the reaction CHCHCH* → C2H2* + CH* on Si/Ti-terminated C54-TiSi2(131) (axes a < b < c) was studied in harmonic transition-state theory on RPBE//rev-vdW-DF2 (remark: a much lower path may exist), where its log10 of the rate constant of the forward reaction in s⁻¹ at 200 °C equals 0.8, its log10 of the rate constant of the forward reaction in s⁻¹ at 300 °C equals 3.0, its log10 of the rate constant of the forward reaction in s⁻¹ at 400 °C equals 4.5 and its 300 °C reverse rate constant per site at unit coverages, log10(k/s⁻¹) equals 2.2.